gas-phase reaction RuCp2 + Si(OH)(OSiH3)3 → RuCp(OH) + Si(OSiH3)3(cyclo[CHCHCHCHCH]), second reactant: a molecular model of a lone silanol; surface modeled: silica by transition-state theory with Eckart tunneling on PBE0-D3(BJ)//ωB97X-D3(BJ) (remark: not checked against measurements; another of the model's groups binds in the highest saddle, which may lie too low) → log₁₀ of the second-order rate constant (cm³ molecule⁻¹ s⁻¹) in the infinite-pressure limit at 100 °C -56.9, log₁₀ of the second-order rate constant (cm³ molecule⁻¹ s⁻¹) in the infinite-pressure limit at 200 °C -47.4, log₁₀ of the second-order rate constant (cm³ molecule⁻¹ s⁻¹) in the infinite-pressure limit at 300 °C -42.0, log₁₀ of the second-order rate constant (cm³ molecule⁻¹ s⁻¹) in the infinite-pressure limit at 400 °C -38.2
wurtzite beryllium oxide, Pt at the Be position (Pt_Be) by DD-RSH-CAM → emission bandwidth at 300 K for hole capture by a center of charge -1 0.82 eV
the gas-phase protolysis RhCl3 + (CH3)2NNH2 → Rh(CH3N(CH3)NH)Cl2 + HCl by ωB97X-D3(BJ) (remark: a ground state's spin is unsure) → ΔS of reaction at 1 bar and 298 K -36.8 J/(mol K), reaction zero-point energy change ΔE_ZPE -7.4 kJ mol⁻¹
orthorhombic Hf0.5Zr0.5O2 slab between the (111) surfaces of two TiN electrodes, with a further 5.6 O atoms per square nanometre, O atom (bonded to 1 Si at 1.86 Å, 2 Hf at 2.19 to 2.43 Å and 2 Ti at 2.42 to 2.43 Å; bonded to the added Si; 1.3 Å outside the electrode's outer plane that the polarization points towards) at Si on Ti's site (in the electrode's outer plane that the polarization points towards) in a stack by r²SCAN (remark: one small model of the interface; the oxide has a head-to-head domain wall) → O Bader charge (ground state) -1.53 e